DFT results

When YZn11Al (space group C2/m) is calculated with r2SCAN, the energy of formation is -0.21 eV per atom.

When Cs2In7Sb (space group P-4m2) is calculated with r²SCAN+rVV10, the energy of formation is -0.26 eV per atom.